Calculated properties

Within PBEsol, ZrSiAs (P4/nmm) is found to have an enthalpy of formation of -0.8 eV atom⁻¹. Within r2SCAN with independent particles and r2SCAN's gap, where absorption reaches 1 per μm, RhSbAs (P2_1/c) (gap: own, wavelength: 589, thickness: 500) (remark: by direct transitions alone, 0.14 eV above the indirect gap) is found to have an optical absorption edge taken at α = 1 μm⁻¹ of 0.55 eV.